Crystal & Symmetry & System & lab value & Functional & Remark & Result \\
\hline
rock-salt strontium monotelluride & Fm-3m, no. 225 & +1.2% isotropic strain within the (111) plane & unstrained SrTe (NaCl type, Fm-3m): a = 6.66 Å (298 K); unstrained SrTe (rock-salt, Fm-3m): density 4.83 g/cm³ & PBEsol & - & lattice constant a 6.635 angstrom; theoretical density 4.896 g/cm³; mean nearest-neighbour (NN) spacing 3.317 angstrom; minimum first-shell distance around Sr 3.317 angstrom; first-shell Sr bond distance (max.) 3.317 angstrom; relative change in the (111) interplanar spacing -1.121 % \\
Sr3NBi & Pm-3m, no. 221 & - & - & PBEsol & without LO-TO splitting & highest optical phonon frequency at Γ 230 cm-1 \\
CaMg2As2 & P-3m1 & at 2 GPa & - & HSE06@PBE & - & calculated band gap E_g 1.88 eV \\
InGa3P4 & P-4m2, no. 115 & fixed InGa3As4 cell & - & HSE06 & - & calculated minimum vertical band gap 1.227 eV \\